Simulation summary

According to optB86b-vdW, FeMn₂Pd₂Ni₃ (No. 10) (remark: not the ground state) has a N(E) within ~0.4 eV of EF of 0.942 states/eV per atom, a spin polarisation in the vicinity of the Fermi level of -44.84 % and a maximum local spin moment of 3.563 μB. According to MS-B86bl, a neutral Si vacancy (4-fold site) in NpIr2Si2 (Cmme) (30-atom cell) (remark: not the ground state) has a N(E) within ~0.4 eV of EF of 0.735 states/eV per atom, a spin polarisation in the vicinity of the Fermi level of 32.13 %, a total magnetization of the cell of 19.57 μB and a maximum local spin moment of 3.224 μB. At the r2SCAN+rVV10 level, a (101)-oriented surface of Fe₅CoNi₄ (No. 83) (8.9 Å thick film) shows a net magnetization of 1.96 μB per atom. At the HSE12s level, a (001)-oriented surface of PtCu₂ (No. 141) (11.1 Å thick film) (remark: doubtful: it includes the strain energy of another functional's geometry) shows a surface formation energy of 1.67 J/m^2. According to HISS+SOC, the (100) surface of BaSrSi (Pnma) (4.2 Å film) has a calculated minimum direct energy gap of 0.619 eV. Experiment gives bulk GaAs0.5Sb0.5 (alloy, F-43m) a band gap of 0.81 eV. According to HISS, a (100)-oriented surface of ordered GaAs₀.₅Sb₀.₅ (No. 31) (10.4 Å thick film) has a calculated Eg of 1.42 eV. According to HSEsol, a neutral As vacancy defect (site 2 of 4) in Ta₃MoAs₄P₄ (No. 8) (supercell of 36 atoms) has a N(E) within ~0.4 eV of EF of 0.142 states/eV per atom. According to r2SCAN, a neutral Co vacancy defect in Ti₂CrCo (No. 123) (supercell of 32 atoms) has a mean outward relaxation of the nearest neighbours around the defect of -0.097 Å and a largest host-atom relaxation distance of 0.099 Å.